[PBEsol on HSE06 geometries] alpha-Al2O3 [R-3c], F on O's site next to Y on Al's site, charge 0, spin 1/2, about C1 symmetry, nucleus: Al with 6 O at 1.85 to 1.98 Å, 5.41 Å from the atom with the most spin (remark: this charge is never the stable one): ²⁷Al quadrupolar coupling constant = 2.23 MHz, integrated spin magnetization in the atom's Voronoi volume = 0.007 electrons
[r²SCAN+rVV10] free-standing (110) slab of tetragonal (P42/nmc) HfO2 with 8 cation layers, indexing cell: 3.6 × 3.6 × 5.2 Å, adsorbates: none (remark: not checked against measurements; it may have no barrier to the lower form; only metastable): interplanar spacing of cation planes 1 and 2, indexed from the surface with the higher vacuum energy level = 2.606 Å, interplanar spacing of cation planes 2 and 3, indexed from the surface with the higher vacuum energy level = 2.566 Å, interplanar spacing of cation planes 3 and 4, indexed from the surface with the higher vacuum energy level = 2.543 Å, interplanar spacing of cation planes 4 and 5, indexed from the surface with the higher vacuum energy level = 2.525 Å, interplanar spacing of cation planes 5 and 6, indexed from the surface with the higher vacuum energy level = 2.551 Å, interplanar spacing of cation planes 6 and 7, indexed from the surface with the higher vacuum energy level = 2.571 Å
[harmonic transition-state theory on optB88-vdW//rev-vdW-DF2] Al(C2H5)3F(a) → Al(C2H5)2F(a) + C2H5(a), RuAl(110), Al/Ru termination (remark: the same calculation in rev-vdW-DF2 missed its lab check on barriers; a bond is so stretched that an adsorbate may be little more than its pieces): base-10 logarithm of the forward reaction rate constant in s⁻¹ at 200 °C = 12.5, base-10 logarithm of the forward reaction rate constant in s⁻¹ at 300 °C = 12.5, base-10 logarithm of the forward reaction rate constant in s⁻¹ at 400 °C = 12.6
[r²SCAN ΔSCF on r²SCAN+rVV10 geometries] bare Ir(111), N atom (in C6H18N3Ti; bonded to 2 C and Ti) of the adsorbed product of the step Ti(NMe2)4 → Ti(NMe2)3* + NMe2*, coverage 0.98 per nm² (remark: not checked against measurements; the product may have lower forms): initial-state part of the N 1s shift (relative to N bonded to 2 C and Ti in gaseous Ti(NMe2)4, after adding the adsorbate-free surface's work function) = 2.28 eV